Simulation summary

polar o-phase (Pca21) ZrO<sub>2</sub> (111) film with 5 layers of metal ions and vacuum on both sides, bulk polarization along c, N in place of O on the positive termination and H⁺ bound to the negative one, 1 of each per 46 Å² cell
functional: r2SCAN+rVV10
remark: the same calculation in HSE06 missed its lab check; sensitive to the arrangement of H; the k-mesh can miss a band edge
E<sub>vac</sub> − E<sub>VBM</sub>(bulk) at the positive polar surface: 6.85 eV
ionization energy (IE) from the bulk VBM at the face with negative polarization charge: 6.43 eV

HBr adsorbed on the Mo(111) surface
functional: r2SCAN+rVV10//rev-vdW-DF2
remark: the same calculation in rev-vdW-DF2 missed its lab check
E<sub>ads</sub> (negative if bound): -0.51 eV

amorphous In-Ga-Zn oxide (In:Ga:Zn = 1:2:1), O atom (bonded to 2 In and 2 Zn; 3.79 Å from the defect) at interstitial H (charge -1; as a hydroxyl; nearest metals In at 2.5 Å, In at 2.6 Å, In at 2.6 Å, Ga at 2.9 Å and In at 3.0 Å)
functional: HSE06 on r2SCAN geometries
remark: such values missed their lab check; a learned potential made the glass; it may ionize in a larger cell; metals trap two of the electrons, and in HSE06 such forms are almost never as stable as charge +1; includes a lasting rearrangement of the glass
¹⁷O C_Q: -2.40 MHz

In<sub>2</sub>O<sub>3</sub> with an amorphous structure, In atom (bonded to 6 O at 2.08 to 2.37 Å), pristine, quenched model 1
functional: r2SCAN
remark: such values missed their lab check, which had only other elements; a learned potential made the glass
nuclear quadrupole interaction constant C_Q(¹¹⁵In): -195 MHz
asymmetry parameter η of the electric field gradient tensor: 0.74